Computed values

HSE06 predicts that Mg on Al's site in CaAlO(BO3) (Ccc2) (remark: further charges may be stable) has an acceptor ionization energy (0/-1) of 1.36 eV and an acceptor level (0/-1) below E$_{c}$ of 5.23 eV. DD-RSH-CAM predicts that hydrogen in an interstitial position in tetragonal Li$_{2}$GeF$_{6}$ (lithium hexafluorogermanate) (P4$_{2}$/mnm) has a transition level (+1/-1) above E$_{v}$ of 9.72 eV and a transition level (+1/-1) below E$_{c}$ of 3.96 eV. DD-RSH-CAM predicts that a niobium self-interstitial in monoclinic strontium metaniobate (remark: further charges may be stable) has a transition level (+5/+3) above E$_{v}$ of 3.96 eV, a transition level (+5/+3) below E$_{c}$ of 1.66 eV, a triple donor level (+3/+2) above E$_{v}$ of 4.30 eV, a triple donor level (+3/+2) below E$_{c}$ of 1.32 eV, a double donor level (+2/+1) above E$_{v}$ of 4.51 eV and a double donor level (+2/+1) below E$_{c}$ of 1.10 eV. r2SCAN+rVV10 with HSE06 band edges gives As on S's site in beta-GaS (P63/mmc) an acceptor ionization energy (0/-1) of 0.52 eV and an acceptor level (0/-1) below E$_{c}$ of 1.88 eV. r²SCAN gives a vacancy–aluminum defect pair (V$_\text{O}$–Al$_\text{Si}$) in sinoite (disilicon dinitride oxide) a transition level (+1/-1) above E$_{v}$ of 1.44 eV. r2SCAN with HSE06 band edges predicts that a magnesium-on-barium antisite in hexagonal perovskite Ba$_{3}$MgSb$_{2}$O$_{9}$ (4f site at (1/3, 2/3, 0.09)) has a donor level (+1/0) above E$_{v}$ of 0.68 eV, a donor ionization energy (+1/0) of 4.14 eV, a transition level (0/-2) above E$_{v}$ of 4.15 eV and a transition level (0/-2) below E$_{c}$ of 0.66 eV. r2SCAN+rVV10 with HSE06 band edges predicts that a substitutional carbon impurity at the phosphorus site in orthorhombic Sr$_{2}$ZnP$_{2}$ (Ibam) has a transition level (+2/0) above E$_{v}$ of 0.08 eV, a transition level (+2/0) below E$_{c}$ of 1.32 eV, an acceptor ionization energy (0/-1) of 0.80 eV and an acceptor level (0/-1) below E$_{c}$ of 0.60 eV. r2SCAN+rVV10 with HSE06 band edges predicts that S on Hg's site in Hg3ZnS4 (P-43m) has a double donor level (+2/+1) above E$_{v}$ of 0.16 eV, a double donor level (+2/+1) below E$_{c}$ of 0.88 eV, a donor level (+1/0) above E$_{v}$ of 0.55 eV and a donor ionization energy (+1/0) of 0.50 eV. PBE0 gives an indium–fluorine defect pair (In$_\text{Sn}$–F$_\text{O}$) in rutile tin(IV) oxide a donor level (+1/0) above E$_{v}$ of 0.63 eV. DD-RSH-CAM predicts that oxygen in an interstitial position in 4H-carborundum (P6$_{3}$mc) (remark: further charges may be stable) has a transition level (0/-2) above E$_{v}$ of 2.66 eV and a transition level (0/-2) below E$_{c}$ of 0.70 eV. r2SCAN+rVV10 with HSE06 band edges gives a substitutional tin impurity at the indium site in monoclinic ordered CuInTe$_{1.5}$S$_{0.5}$ (C2) a donor level (+1/0) above E$_{v}$ of 0.69 eV, a donor ionization energy (+1/0) of 0.30 eV, an acceptor ionization energy (0/-1) of 0.84 eV and an acceptor level (0/-1) below E$_{c}$ of 0.15 eV. DD-RSH-CAM gives interstitial Zr in La2Zr2O7 (C2/m) (remark: further charges may be stable) a transition level (+4/+3) above E$_{v}$ of 4.37 eV, a transition level (+4/+3) below E$_{c}$ of 2.83 eV, a triple donor level (+3/+2) above E$_{v}$ of 5.19 eV, a triple donor level (+3/+2) below E$_{c}$ of 2.01 eV, a double donor level (+2/+1) above E$_{v}$ of 5.81 eV and a double donor level (+2/+1) below E$_{c}$ of 1.40 eV. HSE06 predicts that a substitutional beryllium impurity at the boron site in orthorhombic KNa$_{2}$BO$_{3}$ (Pmmn) (remark: further charges may be stable) has an acceptor ionization energy (0/-1) of 1.44 eV and an acceptor level (0/-1) below E$_{c}$ of 3.23 eV. r2SCAN with HSE06 band edges predicts that hydrogen in an interstitial position in bixbyite yttrium(III) oxide has a transition level (+1/-1) above E$_{v}$ of 3.38 eV and a transition level (+1/-1) below E$_{c}$ of 2.28 eV. DD-RSH-CAM gives hydrogen in an interstitial position in cubic Ba$_{2}$SrSeO$_{6}$ (Fm$\bar{3}$m) a transition level (+1/-1) above E$_{v}$ of 4.35 eV and a transition level (+1/-1) below E$_{c}$ of 1.90 eV. r2SCAN+rVV10 with HSE06 band edges gives a calcium self-interstitial in rock-salt calcium monoselenide (remark: further charges may be stable) a double donor level (+2/+1) above E$_{v}$ of 2.79 eV, a double donor level (+2/+1) below E$_{c}$ of 0.18 eV, a donor level (+1/0) above E$_{v}$ of 2.92 eV and a donor ionization energy (+1/0) of 0.05 eV.